formula	space group	system	theory	calculated band gap [eV]	expt.
ThO2	Fm-3m	-	GW (G0W0@r2SCAN)	6.53	band gap = 5.75 eV
NaSrZnF6	P312	-	HSE06	0.89	-
Ag₂CuPS₄	I4̄, No. 82	-	GW (G0W0@r2SCAN)	2.39	-
pyrite-type PtP₂	Pa3̄, No. 205	-	GW (G0W0@r2SCAN)	1.50	-
V₂Fe₃Ge₂	R3m, No. 160	-	GW (G0W0@r2SCAN)	0.38	-
Ag2Cu2AsO6	C2/m	-	HSE06	0.71	-
KCu₄AsS₄	P2₁, No. 4	based on the r2SCAN crystal structure	G0W0@r2SCAN, plus r2SCAN's shift by spin-orbit coupling	2.21	-
Na₃MgF₆	R3̄, No. 148	-	HSE06	0.36	-